According to vdW-DF-C09, a neutral Al-site vacancy (V<sub>Al</sub>) (6-fold site) in intermetallic Ir<sub>2</sub>Cu<sub>3</sub>Al<sub>3</sub> (space group P3m1) (32-atom simulation cell, with respect to the elemental phases) (remark: doubtful: it includes the strain energy of another functional's geometry) has a formation energy of 2.30 eV. According to SevenNet-l3i5 (machine-learned potential), a neutral Te-site vacancy (V<sub>Te</sub>) in a sheet of ZrTeS<sub>4</sub> (36-atom simulation cell, with respect to the elemental phases) has a formation energy of 2.58 eV. At the r2SCAN+SOC level, a neutral Mo-site vacancy (V<sub>Mo</sub>) in NbMoO<sub>4</sub> (niobium molybdenum oxide) (space group I-4m2) (30-atom simulation cell, with respect to the elemental phases) shows a formation energy of 0.85 eV. According to r2SCAN+rVV10, a neutral Fe-site vacancy (V<sub>Fe</sub>) in intermetallic FePt<sub>6</sub>Cu (space group Fm-3m) (32-atom simulation cell, with respect to the elemental phases) (remark: not the ground state) has a formation energy of 1.85 eV. At the MS-PBEl level, a neutral Ge antisite on the Mo site (Ge<sub>Mo</sub>) in WMoGeSi<sub>3</sub> (space group P4/mmm) (48-atom simulation cell, with respect to the elemental phases) (remark: doubtful: it includes the strain energy of another functional's geometry) shows a formation energy of 5.27 eV. At the PBEsol level, a neutral F-site vacancy (V<sub>F</sub>) (2-fold site) in Rb<sub>2</sub>NaNbOF<sub>5</sub> (space group I4mm) (30-atom simulation cell, with respect to the elemental phases) shows a formation energy of 6.55 eV. According to PET-OMat-S (machine-learned potential), a neutral Np-site vacancy (V<sub>Np</sub>) in NpAsSe (space group P4/nmm) (24-atom simulation cell, with respect to the elemental phases) has a formation energy of 2.97 eV. At the LDA level, a neutral Se vacancy (site 4 of 5) in a sheet of TiSn4S5Se5 (30-atom cell, from the pure elements) (remark: doubtful: it includes the strain energy of another functional's geometry) shows a formation energy of 1.28 eV. According to PBEsol, a neutral Sb-site vacancy (V<sub>Sb</sub>) (site 1 of 4) in In<sub>2</sub>AlPSb<sub>2</sub> (space group P3m1) (48-atom simulation cell, with respect to the elemental phases) has a formation energy of 1.97 eV. According to MACE-MPA-0 (machine-learned potential), a neutral Ca-site vacancy (V<sub>Ca</sub>) in intermetallic CaIn<sub>2</sub>Bi (space group P4/mmm) (32-atom simulation cell, with respect to the elemental phases) has a formation energy of 1.87 eV. According to OFR2, neutral Cu in an interstitial position (Cu<sub>i</sub>) in K<sub>2</sub>Cd<sub>3</sub>SnP<sub>4</sub> (potassium cadmium tin phosphide) (space group P1) (30-atom simulation cell, with respect to the elemental phases) (remark: doubtful: it includes the strain energy of another functional's geometry) has a formation energy of 0.94 eV. According to r2SCAN, a neutral Br-site vacancy (V<sub>Br</sub>) (site 1 of 3) in CsGaBr<sub>4</sub> (cesium gallium bromide) (space group Pnma) (24-atom simulation cell, with respect to the elemental phases) (remark: doubtful: it includes the strain energy of another functional's geometry) has a formation energy of 2.79 eV. According to PET-OMAD-S (machine-learned potential), a neutral W vacancy (site 3 of 3) in TaW5Mo2 (space group Pbam) (32-atom cell, from the pure elements) has a formation energy of 3.39 eV. According to r2SCAN+SOC, a neutral Pd-on-Ag antisite in La2Pd3AgP4 (space group P-4m2) (40-atom cell, from the pure elements) has a formation energy of -1.04 eV. According to SevenNet-l3i5 (machine-learned potential), a neutral Sn antisite on the S site (Sn<sub>S</sub>) (next to 2 Mo and 1 W) in a sheet of SnWMoS<sub>6</sub> (tin tungsten molybdenum sulfide) (27-atom simulation cell, with respect to the elemental phases) has a formation energy of 1.76 eV. According to r2SCAN, a neutral Ca-site vacancy (V<sub>Ca</sub>) in ordered Sr<sub>0.5</sub>Ca<sub>0.5</sub>Bi<sub>3</sub> (space group P4/mmm) (32-atom simulation cell, with respect to the elemental phases) (remark: doubtful) has a formation energy of 2.06 eV. At the PBEsol level, a neutral O-site vacancy (V<sub>O</sub>) in monoclinic NaOH (space group P2<sub>1</sub>/m) (24-atom simulation cell, with respect to the elemental phases) shows a formation energy of 3.62 eV. At the PET-OMat-S (machine-learned potential) level, a neutral Pd antisite on the Sn site (Pd<sub>Sn</sub>) in Pd<sub>5</sub>SnGe (palladium tin germanide) (space group P4/mmm) (28-atom simulation cell, with respect to the elemental phases) shows a formation energy of 1.68 eV. At the r2SCAN+SOC level, neutral B in an interstitial position (B<sub>i</sub>) in SrYPt<sub>2</sub>P<sub>2</sub> (strontium yttrium platinum phosphide) (space group P-3m1) (24-atom simulation cell, with respect to the elemental phases) (remark: doubtful: it includes the strain energy of another functional's geometry) shows a formation energy of 1.77 eV. At the PBEsol level, a neutral Sn-on-Sr antisite (7-fold site) in Sr2SnS3Se (space group Ama2) (28-atom cell, from the pure elements) shows a formation energy of 3.66 eV. According to HSE06, a neutral Ca-on-Sn antisite in Ca3Ni4Sn4 (space group I-43m) (33-atom cell, from the pure elements) (remark: doubtful: it includes the strain energy of another functional's geometry) has a formation energy of 1.41 eV. At the PBEsol level, a neutral Si vacancy in LuPd2Si2 (space group I4/mmm) (25-atom cell, from the pure elements) shows a formation energy of 2.24 eV. At the HSE06 level, a neutral Sn antisite on the Mn site (Sn<sub>Mn</sub>) in intermetallic Mn<sub>2</sub>Pd<sub>4</sub>InSn (space group R-3m) (32-atom simulation cell, with respect to the elemental phases) (remark: doubtful: it includes the strain energy of another functional's geometry) shows a formation energy of 1.12 eV. At the LDA level, neutral H in an interstitial position (H<sub>i</sub>) in cubic CuCr<sub>2</sub>O<sub>4</sub> (28-atom simulation cell, with respect to the elemental phases) (remark: doubtful: it includes the strain energy of another functional's geometry) shows a formation energy of -0.18 eV.